1. CaGa2S4 in Fddd: r2SCAN meta-GGA bulk modulus B 47 GPa